First-principles data

Crystal	Symmetry	Case	Functional	Remark	Result
B2IrLaRu	No. 119	-	r2SCAN+SOC	-	DOS within ~0.4 eV of E_F 0.335 states/eV per atom
Ca5Si2Bi	Fmmm	neutral Bi vacancy, 32-atom cell	DFT (r2SCAN)	-	DOS within ~0.4 eV of E_F 0.317 states/eV per atom
InNTi3	No. 65	neutral indium antisite on the titanium site (15-fold site), 30-atom cell	r2SCAN+SOC	-	DOS within ~0.4 eV of E_F 0.627 states/eV per atom
UNi4Al	F-43m	-	MS1	-	DOS within ~0.4 eV of E_F 1.635 states/eV per atom
CMgSbSc2	No. 10	carbon-site silicon, 1 in 6	vdW-DF-C09	-	DOS within ~0.4 eV of E_F 0.525 states/eV per atom
CoNi3Al4	Pmmm	Au substituting for Co, 1 in 4	DFT-PBEsol	-	DOS within ~0.4 eV of E_F 0.485 states/eV per atom; electron spin polarization in an energy window around E_F -2.34 %; M_tot per cell 0.831 μB; maximum site-projected spin moment 0.298 μB
La5Pb3Sb	P63/mcm	-	AM05	-	DOS within ~0.4 eV of E_F 0.911 states/eV per atom
S2Se2TaW	No. 160	-	DFT (LDA)	doubtful: the average over energy may be far from the value at the Fermi level itself, and can even change the other way	DOS within ~0.4 eV of E_F 0.366 states/eV per atom
MgZnLa2Sn2	Immm	-	DFT (LDA)	-	DOS within ~0.4 eV of E_F 0.545 states/eV per atom; E_mix (ref. MgLaSn and ZnLaSn, both I4/mmm) -0.668 meV atom⁻¹
Ta2Pd	P4/nmm	neutral B interstitial, 24-atom cell	DFT-PBEsol	-	DOS within ~0.4 eV of E_F 0.733 states/eV per atom
BaLi3Nb4O12	No. 204	lithium-site gold, 1 in 6	DFT (r2SCAN)	-	DOS within ~0.4 eV of E_F 0.145 states/eV per atom
Zr3Co2Zn	P4/mmm	neutral Zn vacancy, 24-atom cell	r2SCAN+rVV10	doubtful: the cells may be in different spin or electronic states, so their differences needn't come from the stated change	DOS within ~0.4 eV of E_F 0.682 states/eV per atom; M_tot per cell 8.283 μB
CrRh2Ni5	Pbam	-	BEEF-vdW	-	DOS within ~0.4 eV of E_F 1.522 states/eV per atom
CaHfP4Y2	No. 10	neutral hafnium antisite on the yttrium site (site 1 of 2), 32-atom cell	HISS	-	DOS within ~0.4 eV of E_F 0.090 states/eV per atom
Al2C4Ta5W	No. 164	neutral tantalum antisite on the aluminum site, 48-atom cell	DFT-PBEsol	-	DOS within ~0.4 eV of E_F 0.335 states/eV per atom
AuNb2	No. 129	-	DFT-PBEsol	-	DOS within ~0.4 eV of E_F 0.815 states/eV per atom
IrMg4Zn	No. 87	iridium-site silver, 1 in 10	mBEEF	-	DOS within ~0.4 eV of E_F 0.408 states/eV per atom
Pd2AgSn4	R-3m	Sb substituting for Sn (10-fold site), 1 in 16	vdW-DF-cx	-	DOS within ~0.4 eV of E_F 0.386 states/eV per atom
cabriite (CuPd2Sn)	-	neutral copper monovacancy (next to 8 Pd and 4 Sn), 32-atom cell	HSE12s	-	DOS within ~0.4 eV of E_F 0.356 states/eV per atom
GaNi4Sc	No. 216	-	DFT-PBEsol	-	DOS within ~0.4 eV of E_F 0.764 states/eV per atom
BiCu3Se4	No. 121	bismuth-site zirconium, 1 in 4	hybrid DFT (HSE06)	-	DOS within ~0.4 eV of E_F 0.319 states/eV per atom
Ga2NiY	No. 63	-	HISS	-	DOS within ~0.4 eV of E_F 0.310 states/eV per atom; VRH shear modulus G 54.62 GPa; E_Hill 139.1 GPa; ν_VRH 0.273; polycrystalline P-wave velocity 4.995 km s⁻¹; isotropic aggregate V_S 2.791 km s⁻¹
Ca2Ga4Ir3Zn	No. 115	neutral iridium antisite on the calcium site, 30-atom cell	hybrid DFT (HSE06)	-	DOS within ~0.4 eV of E_F 0.357 states/eV per atom
ordered TaW0.5Mo0.5S4	No. 156	sulfur-site arsenic (site 6 of 8), 1 in 32	rVV10	-	DOS within ~0.4 eV of E_F 0.442 states/eV per atom
CoPtNiCuAl4	I4mm	-	GAM	-	DOS within ~0.4 eV of E_F 0.340 states/eV per atom; electron spin polarization in an energy window around E_F -10.91 %; maximum site-projected spin moment 1.056 μB
NV2Zn	No. 166	neutral vanadium antisite on the zinc site, 28-atom cell	DFT (LDA)	-	DOS within ~0.4 eV of E_F 0.642 states/eV per atom
HfZrMoN3	P63mc	W substituting for Mo, 1 in 8	DFT (r2SCAN)	-	DOS within ~0.4 eV of E_F 0.443 states/eV per atom
AgInNi2	No. 187	indium-site zinc (9-fold site), 1 in 9	r2SCAN+SOC	-	DOS within ~0.4 eV of E_F 0.936 states/eV per atom
Ba2O5Ti2	No. 123	titanium-site hafnium, 1 in 8	r2SCAN+rVV10	-	DOS within ~0.4 eV of E_F 0.348 states/eV per atom
BCo6Ge2	No. 189	germanium-site gallium, 1 in 6	AM05	-	DOS within ~0.4 eV of E_F 1.260 states/eV per atom; electron spin polarization in an energy window around E_F -57.27 %; M_tot per cell 17.49 μB; maximum site-projected spin moment 1.101 μB
AuN2SbTi4	No. 187	-	DFT-PBEsol	-	DOS within ~0.4 eV of E_F 0.707 states/eV per atom
Mo8V	No. 139	neutral molybdenum monovacancy (next to 8 Mo), 27-atom cell	r2SCAN+SOC	-	DOS within ~0.4 eV of E_F 0.660 states/eV per atom